Relaxed structures from a DFT study of one Br atom on free-standing graphene with a 21.8° tilt boundary of pentagons and heptagons

They can include metastable forms, forms that only their symmetry keeps from distorting, and reference structures, such as a clean host or a free molecule. Many lattices were held, and may come from another functional. Learned potentials proposed many of the starting structures, and made any amorphous part.

A sheet (1 Br and 96 C atoms, net moment 1 μB), relaxed in r2SCAN+rVV10:
97
Lattice="13.0581 0 0 0 19.3566 0 0 0 14" pbc="T T F"
C 1.514 0 5.545
C 8.046 0 5.527
C 9.436 0 5.525
C 5.11 0.721 5.547
C 10.285 1.106 5.531
C 0.96 1.385 5.529
C 7.493 1.384 5.527
C 6.097 1.711 5.533
C 12.628 1.714 5.524
C 3.269 2.377 5.534
C 9.8 2.376 5.521
C 1.855 2.519 5.525
C 8.385 2.518 5.519
C 5.622 3.085 5.524
C 12.152 3.085 5.515
C 4.228 3.412 5.523
C 10.758 3.413 5.518
C 1.395 3.868 5.515
C 7.925 3.867 5.514
C 0.011 4.162 5.51
C 6.54 4.161 5.515
C 3.755 4.739 5.512
C 10.285 4.737 5.512
C 2.332 4.94 5.51
C 8.861 4.939 5.51
C 6.076 5.516 5.508
C 12.605 5.517 5.506
C 4.692 5.81 5.507
C 11.222 5.81 5.507
C 1.859 6.266 5.503
C 8.388 6.265 5.504
C 0.465 6.594 5.502
C 6.994 6.593 5.503
C 4.232 7.159 5.501
C 10.762 7.159 5.502
C 2.818 7.302 5.498
C 9.347 7.302 5.5
C 6.52 7.966 5.499
C 13.049 7.967 5.5
C 5.126 8.293 5.499
C 11.655 8.293 5.501
C 2.332 8.573 5.494
C 8.862 8.573 5.494
C 0.978 8.96 5.497
C 7.506 8.961 5.496
C 3.184 9.678 5.495
C 4.572 9.678 5.499
C 9.714 9.678 5.496
C 11.101 9.678 5.5
C 0.977 10.396 5.5
C 7.506 10.396 5.499
C 2.332 10.783 5.499
C 8.862 10.784 5.499
C 5.126 11.064 5.505
C 11.655 11.064 5.506
C 6.52 11.39 5.506
C 13.049 11.39 5.507
C 2.818 12.055 5.509
C 9.347 12.055 5.509
C 4.232 12.198 5.511
C 10.762 12.198 5.511
C 0.465 12.763 5.514
C 6.994 12.764 5.514
C 1.859 13.091 5.516
C 8.389 13.092 5.516
C 4.692 13.547 5.519
C 11.222 13.547 5.519
C 6.076 13.841 5.521
C 12.605 13.84 5.519
C 2.332 14.417 5.524
C 8.861 14.418 5.524
C 3.755 14.618 5.526
C 10.285 14.62 5.526
C 0.011 15.195 5.524
C 6.54 15.195 5.528
C 1.395 15.489 5.528
C 7.925 15.49 5.528
C 4.228 15.944 5.536
C 10.758 15.944 5.532
C 5.622 16.271 5.536
C 12.152 16.272 5.528
C 1.855 16.837 5.535
C 8.385 16.839 5.53
C 3.269 16.98 5.544
C 9.8 16.981 5.532
C 6.097 17.646 5.541
C 12.628 17.643 5.533
C 0.96 17.972 5.535
C 7.492 17.973 5.533
C 10.285 18.251 5.537
C 2.903 0 5.556
C 11.641 0.723 5.562
C 3.756 1.106 5.55
C 3.755 18.251 5.555
C 5.11 18.636 5.551
C 11.641 18.634 5.565
Br 11.772 0.002 8.506

A sheet (1 Br and 96 C atoms, net moment 1 μB), relaxed in r2SCAN+rVV10:
97
Lattice="13.0581 0 0 0 19.3566 0 0 0 14" pbc="T T F"
C 5.096 0.718 5.538
C 3.741 1.103 5.541
C 10.272 1.103 5.538
C 0.947 1.382 5.536
C 7.478 1.381 5.533
C 6.082 1.708 5.536
C 12.612 1.71 5.535
C 3.255 2.374 5.539
C 9.786 2.373 5.53
C 1.84 2.516 5.536
C 8.371 2.515 5.53
C 5.607 3.083 5.536
C 12.137 3.083 5.529
C 4.213 3.41 5.537
C 10.744 3.41 5.531
C 1.38 3.865 5.534
C 7.91 3.864 5.531
C 6.526 4.159 5.534
C 13.054 4.159 5.53
C 3.74 4.736 5.536
C 10.27 4.736 5.531
C 2.317 4.937 5.535
C 8.847 4.937 5.531
C 6.062 5.514 5.534
C 12.591 5.514 5.531
C 4.677 5.807 5.535
C 11.207 5.808 5.531
C 1.845 6.263 5.535
C 8.374 6.263 5.533
C 0.451 6.591 5.533
C 6.98 6.591 5.534
C 4.218 7.157 5.536
C 10.747 7.157 5.533
C 2.803 7.3 5.536
C 9.332 7.3 5.534
C 6.505 7.965 5.535
C 13.034 7.965 5.534
C 5.111 8.291 5.535
C 11.64 8.291 5.534
C 2.318 8.571 5.537
C 8.847 8.572 5.535
C 0.963 8.958 5.536
C 7.491 8.959 5.535
C 3.17 9.676 5.536
C 4.558 9.676 5.535
C 9.699 9.677 5.536
C 11.087 9.677 5.535
C 0.963 10.395 5.534
C 7.492 10.395 5.536
C 2.317 10.781 5.534
C 8.847 10.783 5.536
C 5.112 11.062 5.533
C 11.641 11.062 5.534
C 6.505 11.389 5.534
C 13.035 11.389 5.532
C 2.803 12.053 5.53
C 9.333 12.054 5.536
C 4.218 12.196 5.53
C 10.748 12.197 5.535
C 0.451 12.762 5.529
C 6.98 12.762 5.534
C 1.845 13.089 5.527
C 8.374 13.091 5.536
C 4.678 13.544 5.528
C 11.208 13.546 5.535
C 6.062 13.839 5.531
C 12.591 13.839 5.529
C 2.319 14.414 5.524
C 8.847 14.417 5.538
C 3.741 14.616 5.525
C 10.272 14.62 5.54
C 6.526 15.193 5.532
C 13.055 15.194 5.526
C 1.381 15.488 5.522
C 7.91 15.488 5.536
C 4.214 15.942 5.524
C 10.744 15.943 5.545
C 5.607 16.269 5.53
C 12.139 16.271 5.533
C 1.841 16.834 5.519
C 8.37 16.837 5.54
C 3.255 16.977 5.523
C 6.082 17.643 5.534
C 12.617 17.64 5.538
C 0.946 17.969 5.523
C 7.478 17.971 5.539
C 3.742 18.248 5.531
C 5.095 18.633 5.534
C 1.5 19.354 5.536
C 2.888 19.354 5.537
C 8.032 19.354 5.537
C 9.421 19.353 5.544
C 11.626 0.722 5.561
C 9.785 16.98 5.551
C 10.268 18.249 5.568
C 11.628 18.634 5.602
Br 11.776 18.906 8.481

A sheet (1 Br and 96 C atoms, net moment 0.9 μB), relaxed in r2SCAN+rVV10:
97
Lattice="13.0581 0 0 0 19.3566 0 0 0 14" pbc="T T F"
C 1.847 6.265 5.447
C 0.454 6.593 5.444
C 2.806 7.302 5.445
C 13.037 7.966 5.439
C 11.643 8.293 5.443
C 2.32 8.573 5.437
C 0.965 8.96 5.433
C 3.172 9.678 5.438
C 4.56 9.678 5.447
C 9.701 9.678 5.445
C 11.089 9.678 5.441
C 0.965 10.397 5.431
C 2.32 10.784 5.433
C 8.85 10.784 5.447
C 11.643 11.064 5.438
C 13.037 11.39 5.433
C 2.806 12.055 5.437
C 9.335 12.055 5.449
C 4.221 12.198 5.447
C 10.75 12.198 5.443
C 0.454 12.764 5.433
C 1.847 13.091 5.435
C 11.21 13.547 5.445
C 12.594 13.841 5.438
C 2.321 14.417 5.442
C 0 15.196 5.441
C 1.384 15.489 5.442
C 1.503 0.001 5.485
C 2.89 0 5.506
C 5.098 0.72 5.527
C 3.743 1.105 5.513
C 0.95 1.385 5.469
C 7.482 1.384 5.537
C 6.085 1.71 5.522
C 12.617 1.713 5.489
C 3.257 2.376 5.486
C 9.789 2.376 5.535
C 1.843 2.518 5.464
C 8.374 2.518 5.527
C 5.61 3.085 5.501
C 12.141 3.084 5.478
C 4.216 3.412 5.484
C 10.747 3.412 5.497
C 1.383 3.867 5.455
C 7.914 3.867 5.502
C 0 4.161 5.457
C 6.529 4.161 5.493
C 3.744 4.738 5.466
C 10.274 4.737 5.479
C 2.32 4.939 5.455
C 8.85 4.939 5.485
C 6.065 5.516 5.476
C 12.594 5.516 5.452
C 4.68 5.809 5.465
C 11.21 5.81 5.459
C 8.377 6.265 5.47
C 6.983 6.593 5.469
C 4.221 7.159 5.454
C 10.75 7.158 5.452
C 9.335 7.301 5.457
C 6.508 7.966 5.46
C 5.114 8.293 5.455
C 8.85 8.573 5.451
C 7.494 8.96 5.454
C 7.494 10.397 5.452
C 5.114 11.064 5.451
C 6.508 11.39 5.455
C 6.983 12.764 5.461
C 8.377 13.092 5.46
C 4.68 13.547 5.456
C 6.065 13.841 5.467
C 8.85 14.418 5.473
C 3.744 14.618 5.455
C 10.274 14.62 5.464
C 6.529 15.196 5.484
C 7.914 15.49 5.492
C 4.216 15.945 5.475
C 10.747 15.945 5.485
C 5.611 16.272 5.494
C 12.141 16.272 5.464
C 1.843 16.838 5.455
C 8.375 16.838 5.521
C 3.258 16.98 5.479
C 9.79 16.981 5.529
C 6.085 17.646 5.518
C 12.616 17.643 5.479
C 0.951 17.971 5.463
C 7.482 17.973 5.534
C 3.743 18.251 5.511
C 5.098 18.636 5.526
C 11.632 18.635 5.548
C 8.036 0 5.556
C 9.426 0 5.584
C 11.632 0.722 5.551
C 10.277 1.106 5.571
C 10.277 18.25 5.57
Br 12.824 19.319 8.569

A sheet (1 Br and 96 C atoms, net moment 0.9 μB), relaxed in r2SCAN+rVV10:
97
Lattice="13.0581 0 0 0 19.3566 0 0 0 14" pbc="T T F"
Br 0.887 1.261 5.489
C 4.217 7.156 8.346
C 10.747 7.155 8.347
C 2.802 7.298 8.335
C 9.332 7.298 8.338
C 6.504 7.964 8.335
C 13.034 7.962 8.332
C 5.11 8.29 8.333
C 11.639 8.29 8.332
C 2.316 8.569 8.308
C 8.846 8.57 8.309
C 0.962 8.956 8.311
C 7.491 8.957 8.313
C 3.168 9.676 8.302
C 4.556 9.676 8.318
C 9.697 9.676 8.302
C 11.085 9.676 8.317
C 0.961 10.395 8.308
C 7.49 10.395 8.309
C 2.316 10.781 8.303
C 8.845 10.782 8.303
C 5.11 11.061 8.328
C 11.639 11.061 8.325
C 6.505 11.388 8.327
C 13.034 11.388 8.326
C 2.802 12.053 8.328
C 9.332 12.053 8.325
C 4.217 12.195 8.338
C 10.746 12.196 8.334
C 0.451 12.762 8.344
C 6.98 12.762 8.345
C 1.844 13.089 8.349
C 8.373 13.09 8.347
C 0.948 1.38 8.426
C 1.844 2.52 8.444
C 5.607 3.084 8.438
C 12.136 3.083 8.442
C 4.213 3.41 8.434
C 10.744 3.41 8.441
C 1.382 3.863 8.418
C 7.91 3.865 8.42
C 6.525 4.159 8.412
C 13.054 4.157 8.409
C 3.74 4.735 8.397
C 10.27 4.735 8.402
C 2.318 4.936 8.393
C 8.847 4.937 8.396
C 6.061 5.514 8.381
C 12.591 5.511 8.379
C 4.677 5.807 8.373
C 11.207 5.806 8.375
C 1.844 6.262 8.36
C 8.374 6.263 8.363
C 0.451 6.589 8.355
C 6.979 6.59 8.358
C 4.677 13.545 8.363
C 11.206 13.546 8.357
C 6.061 13.839 8.368
C 12.591 13.839 8.364
C 2.317 14.416 8.38
C 8.847 14.416 8.375
C 3.741 14.616 8.386
C 10.271 14.617 8.378
C 6.526 15.194 8.397
C 13.055 15.194 8.392
C 1.382 15.487 8.404
C 7.911 15.488 8.401
C 4.214 15.943 8.422
C 10.744 15.944 8.41
C 5.607 16.269 8.426
C 12.138 16.271 8.416
C 1.842 16.836 8.439
C 8.371 16.837 8.431
C 9.786 16.98 8.442
C 12.614 17.646 8.447
C 8.032 -0.001 8.476
C 9.42 -0.001 8.502
C 5.094 0.72 8.49
C 11.627 0.72 8.503
C 3.741 1.104 8.499
C 10.271 1.105 8.511
C 7.477 1.383 8.464
C 6.082 1.71 8.463
C 12.609 1.709 8.463
C 3.254 2.375 8.464
C 9.785 2.374 8.472
C 8.37 2.517 8.453
C 3.256 16.978 8.456
C 6.082 17.645 8.455
C 0.95 17.971 8.453
C 7.478 17.971 8.452
C 3.741 18.249 8.501
C 10.273 18.25 8.484
C 5.096 18.635 8.49
C 11.628 18.637 8.482
C 1.505 19.35 8.473
C 2.89 19.353 8.511
